First-principles data

[PBE] trigonal In6PAs3Sb2 in P3m1, (0001) biaxial strain, ε = +2.4% (remark: doubtful: the k-mesh, or the interpolation on it, may be too coarse): shortest Sb–X distance (X in the first shell) = 3.096 Å, distance from Sb to its farthest first-shell neighbor = 3.132 Å
[r2SCAN+D3(BJ)] monoclinic Sb4SeTe5 in Cm: shortest Sb–X distance (X in the first shell) = 2.614 Å, distance from Sb to its farthest first-shell neighbor = 3.351 Å
[PBE+D3(BJ)] monoclinic Bi3SbTe6 in Pm: shortest Sb–X distance (X in the first shell) = 2.982 Å, distance from Sb to its farthest first-shell neighbor = 3.210 Å
[PBEsol] In4PAs2Sb in Cm: shortest Sb–X distance (X in the first shell) = 2.752 Å, distance from Sb to its farthest first-shell neighbor = 2.795 Å
[PBE+D3(BJ)] monoclinic NiSbTe4 in P2/m: shortest Sb–X distance (X in the first shell) = 3.011 Å, distance from Sb to its farthest first-shell neighbor = 3.014 Å
[r2SCAN+D3(BJ)] Sb4S3Se3 in P21/m: shortest Sb–X distance (X in the first shell) = 2.464 Å, distance from Sb to its farthest first-shell neighbor = 3.474 Å
[PBE+D3(BJ)] monoclinic BiSb3Te6 in Cm: shortest Sb–X distance (X in the first shell) = 2.877 Å, distance from Sb to its farthest first-shell neighbor = 3.287 Å
[PBEsol] monoclinic Ge2Sb2Se2Te3 in Cm: shortest Sb–X distance (X in the first shell) = 2.829 Å, distance from Sb to its farthest first-shell neighbor = 3.089 Å